aluminium nitride (AlN) (space group P6$_3$mc, #186), ordered alloy with Sn on 1 of 8 Al sites, WZ structure, P3m1 Al$_7$SnN$_8$ cell, charge state q = 0, tension ∥ [0001], other σ$_{ij}$ = 0 / DFT-r2SCAN (remark: run without spin, though a magnetic state lies lower at the highest stress) / distance between the Al-N neighbours that the load stretches most (at 11.2% tensile strain): 2.300 Å / distance between the Al-N neighbours that the load stretches most (at 11.9% tensile strain): 2.359 Å / distance between the Al-N neighbours that the load stretches most (at 12.5% tensile strain): 2.502 Å